First-principles data

| crystal | space group | system | functional | remark | ΔE$_f$ [eV] |
|---|---|---|---|---|---|
| Sn$_4$CuAu$_3$ | P$\bar{3}$m1, no. 164 | neutral Au vacancy (VAu) (site 4 of 4), 48-atom simulation cell, with respect to the elemental phases | PBEsol+D3(BJ) | doubtful: it includes the strain energy of another functional's geometry | 0.98 |
| YCu3Al2 | Cmmm | neutral Y-on-Cu antisite (12-fold site), 36-atom cell, from the pure elements | DFT (r2SCAN) | - | 2.53 |
| SrBaTe$_2$ | R3m, no. 160 | neutral Ba antisite on the Sr site (BaSr), 28-atom simulation cell, with respect to the elemental phases | DFT-PBEsol | - | -0.02 |
| GaIr$_3$Y$_2$ | P6$_3$/mmc, no. 194 | neutral Y vacancy (VY), 36-atom simulation cell, with respect to the elemental phases | SevenNet-0 (machine-learned potential) | - | 2.44 |
| Co$_3$CeB$_2$ | P6/mmm, no. 191 | neutral Co antisite on the B site (CoB), 36-atom simulation cell, with respect to the elemental phases | hybrid DFT (HSE06) | doubtful: it includes the strain energy of another functional's geometry | 2.58 |
| PtSnZr$_2$Se$_8$ | P3m1, no. 156 | neutral Se vacancy (VSe) (site 8 of 8), 36-atom simulation cell, with respect to the elemental phases | rev-vdW-DF2 | doubtful: it includes the strain energy of another functional's geometry | 2.09 |
| CdThNAs | R$\bar{3}$m, no. 166 | neutral As vacancy (VAs), 32-atom simulation cell, with respect to the elemental phases | r2SCAN+rVV10 | doubtful | 2.09 |
| Ni$_7$W | P$\bar{6}$m2, no. 187 | neutral W antisite on the Ni site (WNi) (site 3 of 3), 24-atom host supercell, W-rich regime | r2SCAN-L | doubtful: it includes the strain energy of another functional's geometry | 0.90 |
| In$_3$Rh$_4$Mg | I4/mmm, no. 139 | neutral Rh vacancy (VRh), 32-atom simulation cell, with respect to the elemental phases | MACE-MPA-0 (machine-learned potential) | - | 0.93 |
| MgZn4Se4Te | Cm | neutral Li interstitial, 30-atom cell, from the pure elements | vdW-DF-cx | doubtful: it includes the strain energy of another functional's geometry | 0.66 |
| ZnCd$_3$Se$_2$Te$_2$ | Pmm2, no. 25 | neutral Cd vacancy (VCd) (site 3 of 3), 32-atom simulation cell, with respect to the elemental phases | SevenNet-0+D3(BJ) (machine-learned potential) | - | 1.54 |
| Sn$_7$Ru$_2$La$_3$ | P2/m, no. 10 | neutral La vacancy (VLa) (next to 4 Ru and 10 Sn), 24-atom simulation cell, with respect to the elemental phases | PET-OMat-S (machine-learned potential) | - | 3.59 |
| RbGeSbBr6 | P312 | neutral Rb interstitial, 27-atom cell, from the pure elements | DFT (r2SCAN) | doubtful: the cell's symmetry or starting geometry may have kept it from a lower structure | -1.32 |
| Ga$_4$In$_3$As$_7$ | P1, no. 1 | neutral Ga vacancy (VGa) (site 4 of 4), 28-atom simulation cell, with respect to the elemental phases | WC | doubtful: it includes the strain energy of another functional's geometry | 3.10 |
| HfMn4Al | F-43m | neutral Hf vacancy, 24-atom cell, from the pure elements | mBEEF | doubtful: it includes the strain energy of another functional's geometry | 4.36 |
| InCuAgAu | P3m1, no. 156 | neutral Cu antisite on the Ag site (CuAg), 36-atom simulation cell, with respect to the elemental phases | PET-MAD-S 1.6 (machine-learned potential) | - | 0.32 |
| LaK$_2$O$_6$I | Fm$\bar{3}$m, no. 225 | neutral O vacancy (VO), 40-atom simulation cell, with respect to the elemental phases | DFT (LDA) | doubtful: it includes the strain energy of another functional's geometry | 2.74 |
| CoLaC | P4$_2$/mmc, no. 131 | neutral C interstitial (C$_{\mathrm{i}}$), 24-atom simulation cell, with respect to the elemental phases | SevenNet-0 (machine-learned potential) | - | 0.12 |
| Nb3W5 | Im-3m | neutral W-on-Nb antisite, 32-atom cell, W-rich | PET-MAD-S 1.6 (machine-learned potential) | - | -0.11 |
| NiAgIn4 | P4/mmm | neutral Ni-on-In antisite, 24-atom cell, from the pure elements | DFT (LDA) | doubtful: it includes the strain energy of another functional's geometry | 1.50 |
| In$_4$As$_3$Sb | Pmm2, no. 25 | neutral interstitial Li atom (Li$_{\mathrm{i}}$), 32-atom simulation cell, with respect to the elemental phases | hybrid DFT (HSE06) | doubtful: it includes the strain energy of another functional's geometry | -0.07 |
| Hf2ZrW3C6 | C2/m | neutral Zr-on-Hf antisite, 24-atom cell, from the pure elements | r2SCAN+SOC | doubtful: it includes the strain energy of another functional's geometry | 0.10 |
| Ta$_2$PtSe$_6$ | - | neutral Se vacancy (VSe) (site 1 of 3) in a sheet, 27-atom simulation cell, with respect to the elemental phases | PET-OMat-S (machine-learned potential) | - | 2.41 |
| NbHg$_2$F$_6$ | P$\bar{3}$1m, no. 162 | neutral F vacancy (VF), 27-atom simulation cell, with respect to the elemental phases | DFT (LDA) | doubtful: it includes the strain energy of another functional's geometry | 3.61 |